Computed values

According to r²SCAN, one sulfur atom captured by a single vacancy in W in Pm-3n (lowest-energy W site, S coordinated by 8 W) has a S LVM energy (lowest of 3 modes, fixed host) of 26 meV, a second-lowest of the three local vibrational mode energies of S (host atoms fixed) of 33 meV and an energy of the highest of the three local vibrational modes of S in a frozen host lattice of 42 meV.